Calculated properties

r2SCAN meta-GGA predicts that a sodium atom occupying a carbon lattice site in 3C-silicon carbide has a distance from the Na atom to its nearest neighbour, Si (charge +3) of 2.33 Å, a displacement of the Na atom from the lattice site (charge +3) of 0.94 Å, a distance from the Na atom to its nearest neighbour, Si (charge +2) of 2.31 Å, a displacement of the Na atom from the lattice site (charge +2) of 0.93 Å, a distance from the Na atom to its nearest neighbour, Si (charge +1) of 2.35 Å and a displacement of the Na atom from the lattice site (charge +1) of 0.96 Å.